Computed values

Formula, Symmetry, Case, Functional, Remark, Result, expt.
SnZrO3, R-3, -, r²SCAN+rVV10, -, cell length a 5.424 Å; lattice constant c 20.29 Å; theoretical density 4.972 g cm⁻³; nearest-neighbor distance averaged over all atoms 2.104 Å; average spacing between adjacent layers 6.762 Å, -
ZrRhAs, P31m, "neutral As on the Rh site, 27-atom cell", r²SCAN, "doubtful: the average over energy may be far from the value at the Fermi level itself, and can even change the other way", electronic density of states near the Fermi level (within about 0.4 eV) 0.479 states/eV per atom, -
trirutile MgBi2O6, -, "Ir-on-Bi substitution, 1 in 8", r²SCAN, doubtful, energy of substitution 0.4 eV, -
Sc2CoGa, -, "(110) film, about 9 Å thick, with Al for the outermost Ga", GGA-PBEsol, -, electronic density of states near the Fermi level (within about 0.2 eV) 0.937 states/eV per atom, -
In2Al2N3P, Pm, "neutral In on the Al site (site 2 of 4), 32-atom cell, from the pure elements", HSE, doubtful: it includes the strain energy of another functional's geometry, defect formation energy 2.8 eV, -
K3MgZn2As3O12, C2, -, DD-RSH-CAM, -, calculated bandgap energy 8.3 eV, -
rutile MoO2, P42/mnm, "(110) surface, 3.5 Å film", HSE, -, work function φ 6.0 eV, MoO2 (P21/c): work function 5.9 eV (photoemission spectroscopy)
Ti5Te4, I4/m, "(101) surface, 6.9 Å film", HSE, doubtful: it includes the strain energy of another functional's geometry, E_surf 1.1 J m⁻², -
D022 TaAl3, I4/mmm, "V substituting for Ta, 1 in 9", optB88-vdW, -, electronic density of states near the Fermi level (within about 0.4 eV) 0.195 states/eV per atom, -
Y6RhTe2, P31m, "neutral Y-on-Te antisite, 27-atom cell", r²SCAN, -, average outward displacement of the defect's nearest neighbors 0.096 Å; maximum host-atom displacement 0.393 Å, -
Mg2V2O7, C2/m, "(110) surface, 5.0 Å film", SevenNet-0 (machine-learned potential), -, E_surf 0.5 J m⁻², -
GeSi8C(11-20) surface, R3m, 7.4 Å film, optB88-vdW, -, electronic density of states near the Fermi level (within about 0.2 eV) 0.227 states/eV per atom, -
GeTe, P3m1, -, r²SCAN, -, electronic density of states near the Fermi level (within about 0.2 eV) 0.109 states/eV per atom, -
Al2Si2SO5, Cm, -, HSE, -, Debye temperature derived from elastic moduli 749.8 K, -
TaNbW2S8, P-6m2, "neutral W vacancy, 48-atom cell", rVV10, -, electronic density of states near the Fermi level (within about 0.4 eV) 0.524 states/eV per atom, -
MgRuCoGe(110) surface, F-43m, 6.3 Å film, r²SCAN, "doubtful: the cells may be in different spin or electronic states, so their differences needn't come from the stated change", work function φ 4.1 eV, -
ZrTa3Nb4, P4/mmm, "neutral Ta vacancy (site 2 of 3), 32-atom cell", GGA-PBEsol, -, electronic density of states near the Fermi level (within about 0.4 eV) 1.294 states/eV per atom, -
YMoO4, I41/amd, -, r²SCAN, -, cell volume per atom 14 Å^3/atom, -
SrZnO2, R-3m, "P-on-O substitution, 1 in 14", SevenNet-l3i5 (machine-learned potential), -, energy of substitution 4.5 eV, -
SnSiGe2, Pmc21, -, LAK, doubtful: it includes the strain energy of another functional's geometry, formation energy from the elements 0.1 eV atom⁻¹, -
ScAl3Ir2CoNi, Cm, -, r²SCAN, -, cell volume per atom 13 Å^3/atom, -
TlCdCl3, Imma, -, DD-RSH-CAM, -, calculated largest spacing between adjacent energy levels near the Fermi level 4.677 eV; calculated gap between the highest occupied and lowest unoccupied levels 4.677 eV, -
SnTaNbO6, Cm, -, HSE, -, calculated Eg^dir 3.876 eV, -
Ba2MgCu3As4, P-4m2, "neutral As vacancy (site 2 of 3), 30-atom cell", r²SCAN, -, electronic density of states near the Fermi level (within about 0.4 eV) 0.193 states/eV per atom, -
V2FeGa, Ama2, -, PET-OMat-S (machine-learned potential), -, formation energy from the elements -0.2 eV atom⁻¹, -
TaV3Pd4, I4mm, -, RPA@PBEsol, doubtful: it includes the strain energy of another functional's geometry, ΔH_mix relative to TaPd (P4/nmm) and VPd (P4/nmm) 0.836 meV/atom, -
Ba2Pt3PdGa4, C222, "Pb-on-Ga substitution (site 2 of 3), 1 in 12", PET-OMAD-S (machine-learned potential), -, energy of substitution 0.8 eV, -
Au8CuGe2, C2/m, "neutral Cu on the Ge site, 33-atom cell, from the pure elements", GGA-PBEsol, doubtful, defect formation energy -0.1 eV, -
Cr8Ru5(10-11) surface, R-3m, 11.8 Å film, r²SCAN, -, work function φ 4.4 eV, -
CaYNi2As2, P63/mmc, "neutral missing Y atom, 36-atom cell", mBEEF, -, electronic density of states near the Fermi level (within about 0.4 eV) 0.572 states/eV per atom, -
ScZn2, P63/mmc, -, vdW-DF2, -, calculated bandgap energy 0.0 eV, -
Pb4SSeTe2, P2/m, "neutral Se on the S site, 32-atom cell, from the pure elements", GGA-PBEsol, -, defect formation energy 0.0 eV, -